| Crystal | Space group | System | Functional | Average Fermi velocity [10⁵ m/s] |
|---|---|---|---|---|
| zirconium monobromide (ZrBr) | R3̄m, no. 166 | +2.4% biaxial strain in the (0001) plane, other dimensions held | r²SCAN+rVV10 | 1.613 |